Computed values

With DFT-HSE06, we obtain for a chemically disordered alloy of HfₓZr₁₋ₓS₃ (x = 0.633) (space group P2₁/m) a calculated band-gap energy (incl. SOC) of 1.96 eV, a calculated smallest direct gap of 2.03 eV and a calculated bandgap bowing coefficient b of 0.05 eV.
With DD-RSH-CAM, we obtain for the point defect Cu_Si in Cu₂Se₃Si (space group Cc) (remark: further charges may be stable) a transition level ε(-1/-2) measured from the VBM of 0.87 eV and a transition level ε(-1/-2) measured down from the CBM of 0.92 eV.
With r²SCAN+rVV10 with HSE06 band edges, we obtain for vanadium at the Mg position in ordered MgTe₀.₇₅S₀.₂₅ (space group Pmn2₁) (Wyckoff site 2a, (x, y, z) = (0, 0.83, 0.45), atomic chemical potentials minimizing the defect formation energy) an energy of formation for net charge +3 with the electron chemical potential at the VBM of 0.55 eV, an energy of formation for net charge +2 with the electron chemical potential at the VBM of -0.05 eV, an energy of formation for net charge +1 with the electron chemical potential at the VBM of -0.22 eV, an energy of formation for net charge 0 with the electron chemical potential at the VBM of 1.18 eV, an energy of formation for net charge -1 with the electron chemical potential at the VBM of 4.38 eV and an energy of formation for net charge -2 with the electron chemical potential at the VBM of 8.35 eV.
With r²SCAN+rVV10, we obtain for BSTa (space group P3̄m1) a nearest-neighbour B–B distance of 1.85 Å, a Ta–B nearest-neighbor distance of 2.42 Å and a Ta–S nearest-neighbor distance of 2.46 Å.
Calculations on O vacancy in LaTa3O9 (space group P21/m) (site 2e at 0.08 0.25 0.99) with DD-RSH-CAM (remark: further charges may be stable; By its imaginary polar vibration the perfect crystal would distort at 0 K, and these numbers are for the undistorted form) yield a transition level ε(+2/+1) measured from the VBM of 5.74 eV, a transition level ε(+2/+1) measured down from the CBM of 0.00 eV, a transition level ε(+1/0) measured from the VBM of 5.74 eV and a transition level ε(+1/0) measured down from the CBM of 0.00 eV.
With r²SCAN+rVV10 with HSE06 band edges, we obtain for the point defect V_Zn in In₂SeTe₃Zn (space group P1) (under the most favorable growth conditions for the defect) (remark: further charges may be stable) an energy of formation for net charge 0 with the electron chemical potential at the VBM of 1.64 eV, an energy of formation for net charge -1 with the electron chemical potential at the VBM of 1.71 eV and an energy of formation for net charge -2 with the electron chemical potential at the VBM of 2.56 eV.
Calculations on a vacancy of O next to a vacancy of O in ZrSiO4 (space group I41/amd) with DFT-HSE06 yield an E_bind for Fermi energy at the valence band edge (positive = bound) of 0.98 eV, an E_bind for Fermi energy at mid-gap (positive = bound) of 0.98 eV, an E_bind for Fermi level at the host's own trapped electron's level (positive = bound) of -0.21 eV and an E_bind for neutral defects (positive = bound) of 0.35 eV.
Calculations on the point defect V_Sn in ordered CdSn₀.₅Si₀.₅As₂ (space group I4̄) (under the most favorable growth conditions for the defect) with r²SCAN+rVV10 with HSE06 band edges (remark: further charges may be stable) yield an energy of formation for net charge -4 with the electron chemical potential at the VBM of 6.13 eV.